Task: estimate the DD-RSH-CAM + a hydrogenic model with r2SCAN's band mass result for C on As's site in CuAu-ordered GaAlAs2 in P-4m2 (an ordered alloy) (remark: this method missed its lab check).
Answer: transition level ε(−1/0) measured from the VBM 0.04 eV and transition level ε(−1/0) measured down from the CBM 1.99 eV

Task: estimate the RPA+rSE@PBEsol//r2SCAN+rVV10 result for HF on an a-SiO2 slab with a surface density of 4.1 F per nm² (undissociated, 0.69 molecules/nm²) (remark: not checked against measurements; one small patch, and a learned potential made the glass; the surface is metastable, as it has a lower form).
Answer: E_ads (negative for stable adsorption) -0.34 eV

Task: estimate the HSE06 on r2SCAN geometries result for an In atom (bonded to 6 O; 2.93 Å from the defect) at an O vacancy holding one H (charge -1; as H on metal; the missing O was bonded to 1 In and 2 Ga; nearest metals Ga at 1.5 Å, Zn at 1.6 Å, Zn at 2.3 Å, Ga at 2.5 Å and Ga at 3.0 Å) in amorphous-phase InGaZnO4 (remark: such values missed their lab check, which had only other elements; a learned potential made the glass; metals trap two of the electrons, and in HSE06 such forms are almost never as stable as charge +1; the sign means little, as η is near 1).
Answer: ¹¹⁵In C_Q 158 MHz

Q: What does DD-RSH-CAM give for Cr on Al's site in In3AlAs4 in P-43m (an ordered alloy) (remark: this method missed its lab check)?
A: The lowest stable net charge is -1 e.

Task: estimate the r2SCAN+rVV10 result for the ligand transfer F* + Sn(acac)2 → acac* + SnF(acac), which hands acac to a top Hf atom (originally bonded to 5 F and 3 O) on F-terminated m-HfO2(-111) (18.3 F nm⁻²) (1.31 nm² surface cell) (remark: the starting site has a lower form; the surface is metastable, as it has a lower form).
Answer: ZPE correction to the adsorption energy before reaction -0.01 eV and zero-point correction to ΔEr, non-interacting reactants to non-interacting products 0.00 eV

Q: What does optB88-vdW//rev-vdW-DF2 give for the elementary step MoO(OH)I2* + * → MoOI2* + OH* on Mo(321) (remark: the same calculation in rev-vdW-DF2 missed its lab check; a bond is so stretched that an adsorbate may be little more than its pieces; the barrier may be far too high, as the path may not begin at the reactant's lowest pose)?
A: The forward activation barrier from the adsorbed reactant is 0.38 eV.

Q: What does CCSD(T)//PBE0-D3(BJ) give for the gas-phase reaction MoCl3 → MoCl2 + Cl?
A: The reaction enthalpy at 298 K is 378.0 kJ/mol.

Q: What does HSE06 give for substitutional Te in silicon-I (most favourable atomic arrangement for each defect charge)?
A: The relaxation volume for q = +1, EF at the VBM is 12.3 Å^3, the ΔV_rel (q = +1, EF = EC) is 9.4 Å^3, the formation energy shift per percent of tensile biaxial (001) strain, q = +1, at EF = EV is -94 meV/% and the dE^f/dε under [110] uniaxial tension, charge state +1, EF = EV is -44 meV/%.

Task: estimate the PBE0-D3(BJ)//ωB97X-D3(BJ) result for the gas-phase dissociative ionization e⁻ + SiMe3(dmp) → SiMe2(dmp)⁺ + CH3 + 2 e⁻ (dmp: 3-dimethylaminopropyl) (remark: not checked against measurements).
Answer: reaction threshold energy from thermochemistry at 0 K 7.44 eV

Task: estimate the ωB97M-V//ωB97X-D3(BJ) result for the dissociation of ZnFI into ZnI and F in the gas phase (remark: not checked against measurements).
Answer: ΔE_diss(0 K) 5.09 eV

Q: What does r²SCAN give for the 12 O atoms (those within 4 Å of the defect) at an O vacancy (charge 0; the missing O was bonded to 2 In and 3 Zn; nearest metals Zn at 2.0 Å, In at 2.0 Å, Zn at 2.1 Å, In at 2.2 Å and Zn at 2.5 Å) in amorphous In-Zn oxide (In:Zn = 1:2) (remark: not checked against measurements; a learned potential made the glass; it may ionize in a larger cell)?
A: The initial-state ⟨EB(defect) − EB(no defect)⟩ for the O 1s level of the same atoms is 0.01 eV.

Task: estimate the collision-limit rate theory on PBE0-D3(BJ)//ωB97X-D3(BJ) result for the gas-phase reaction ZnCl2 + H2O2 → Zn(OOH)Cl + HCl (remark: the same calculation in ωB97M-V missed its lab check on rates; no saddle was found, and the real rate may be far lower).
Answer: upper-bound log₁₀[k∞(100 °C)/(cm³ molec⁻¹ s⁻¹)] -21.9, upper-bound log₁₀[k∞(200 °C)/(cm³ molec⁻¹ s⁻¹)] -19.0, upper-bound log₁₀[k∞(300 °C)/(cm³ molec⁻¹ s⁻¹)] -17.2 and upper-bound log₁₀[k∞(400 °C)/(cm³ molec⁻¹ s⁻¹)] -15.9

Q: What does scalar-relativistic r2SCAN give for the carbon–strontium neutral-atom pair in isolation (lowest-energy state found, zero impact parameter, as a function of c.m. collision energy) (remark: not checked against measurements)?
A: The apsis of the collision at 1000 eV is 0.3929 Å and the apsis of the collision at 3000 eV is 0.2453 Å.

Q: What does r2SCAN-D4//ωB97X-D3(BJ) give for the gas-phase dissociative electron attachment e⁻ + Ge(OH)(OiPr) → Ge(OH) + OiPr⁻ (remark: not checked against measurements)?
A: The reaction threshold energy from thermochemistry at 0 K is 2.24 eV.

Task: estimate the r2SCAN-D4//ωB97X-D3(BJ) result for gaseous W(PH3) (name: (phosphine)tungsten) (remark: not checked against measurements; a ground state's spin is unsure; the neutral has a lower form).
Answer: VEA 0.52 eV and adiabatic EA with rearrangement of the anion 2.26 eV

Task: estimate the ωB97M-V//ωB97X-D3(BJ) result for the gas-phase dissociation Pt(CO)2(NCMe)⁺ → Pt(CO)(NCMe) + CO⁺ (NCMe: acetonitrile) (remark: not checked against measurements).
Answer: D(0 K) 7.73 eV

Task: estimate the r2SCAN+rVV10 result for the short-circuited Pd/BaTiO3/Pd heterostructure (tetragonal P4mm film, all layers (001)-oriented) (16 cation planes thick, ending in TiO2 below and BaO above, fcc Pd strained to fit the film, abrupt single-domain model, polarized toward the top interface, at the interface that the polarization points toward) (remark: not checked against measurements).
Answer: number of contacts per unit area between film Ba and electrode Pd atoms 31.8 per nm², shortest Ba(film)–Pd(electrode) distance 2.98 Å and avg. contact length, film Ba to electrode Pd 3.79 Å

Task: estimate the r2SCAN-D4//ωB97X-D3(BJ) result for the gas-phase dissociation BCl3(NCMe) → BCl2(NCMe) + Cl (NCMe: acetonitrile) (remark: not checked against measurements).
Answer: ΔE_diss(0 K) 3.42 eV

Q: What does r2SCAN+rVV10 give for the reaction O-H* + MoCl5 → O-MoCl4* + HCl on W native oxide, modeled as a-WO3 with 4.1 OH/nm² (1.46 nm² supercell) (remark: not checked against measurements; one patch of a glass that a learned potential made)?
A: The energy of the adsorbed products relative to the separated reactants is -0.21 eV, the reaction energy to the fully separated products, referenced to the separated reactants is 0.18 eV, the annealed-surface reaction energy, separated reactants to separated products is 0.08 eV and the energy of desorption of the volatile product is 0.39 eV.

Task: estimate the HSE06-D3(BJ)//r2SCAN+rVV10 result for the ligand transfer O* + NbF5 → O-NbF4* + F*, which hands F to a top Zn atom (originally bonded to 3 O) on ZnO(10-10) (wurtzite, P6_3mc, bare surface) (1.34 nm² surface cell) (remark: not checked against measurements).
Answer: pre-reaction adsorption energy, negative for a bound state -2.85 eV and energy of reaction, separated reactants to product -2.53 eV

Q: What does B2GP-PLYP-D3(BJ)//ωB97X-D3(BJ) give for electron-attachment-induced CF3 loss from gas-phase In(CF3)2 giving In(CF3)⁻ (remark: not checked against measurements)?
A: The reaction threshold energy from thermochemistry at 0 K is 0.00 eV.

Task: estimate the scalar-relativistic Hartree-Fock result for an isolated pair of neutral Ge and Kr atoms (lowest electronic state found, classical scattering by the repulsive part of the potential, by centre-of-mass energy) (remark: not checked against measurements).
Answer: momentum-transfer cross section at 100 eV 4.39 Å², momentum-transfer cross section at 300 eV 2.60 Å², momentum-transfer cross section at 1000 eV 1.41 Å² and momentum-transfer cross section at 3000 eV 0.738 Å²

Task: estimate the optB88-vdW//rev-vdW-DF2 result for the reaction Ir(EtCp)(cod)* → Ir(cyclo[CH2CH2CHCHCH2CHCHCH])(EtCp)* + H* on Al/Ir-terminated IrAl(110) (cod: 1,5-cyclooctadiene) (remark: this method puts whole depositions too far uphill).
Answer: ΔrE for separately adsorbed species -1.13 eV

Q: What does r2SCAN+rVV10 give for polar orthorhombic (Pca21) HfO2 with Sc on 6.25% of the cation sites and compensating vacancies on 1.56% of the O sites ((001) film at -3% biaxial strain, one quasi-random Hf30Sc2O63 cell) (remark: not checked against measurements)?
A: The average clamped static dielectric constant is 19.1, the ε⊥ (static, normal to the film plane, fixed strain) is 21.0, the one third of the trace of the optical dielectric tensor is 4.73, the static relative permittivity εr along the long axis a at constant strain is 16.8, the clamped static relative permittivity along b is 19.4 and the clamped static relative permittivity along the polar axis c is 21.0.